First-principles data

When Mg2ZnBN3 in No. 194 is calculated with PET-OMat-S (machine-learned potential), the atomic volume is 12.4 Å³/atom. When Hg2GeSiAs4 in No. 82 (under uniaxial strain of +2% in the [001] direction) is calculated with DFT-r2SCAN, the atomic volume is 24.9 Å³/atom. When RbGaIn2Cl6 in No. 146 (in the unit cell of RbScIn2Cl6) is calculated with SevenNet-l3i5 (machine-learned potential), the lowest q = 0 optical phonon frequency ν_opt (minus sign if imaginary) is 28.38 cm⁻¹. When CdGeIn4O8 in No. 160 is calculated with PBEsol+D3(BJ) (remark: doubtful: the gap is so narrow that the bands may be inverted), the harmonic average of the effective mass of holes over crystal directions is 1.494 mₑ. We ran PET-OMAD-S (machine-learned potential) on LaRhSi2 in No. 166 and found that its E_form is -0.99 eV per atom. When KAsF4 in No. 5 (+1.5% (001) biaxial strain) is calculated with DFT-HSE06, the theoretical bandgap energy is 6.28 eV. When Sr2Bi2Se7 in Imma is calculated with mTASK, the density of states N(E) averaged over approximately E_F ± 0.4 eV is 0.264 states/eV per atom. When Mg3Sn2Te5 in C2/m is calculated with DFT-r2SCAN (remark: without LO-TO splitting), the top zone-centre optical mode is 206 cm⁻¹.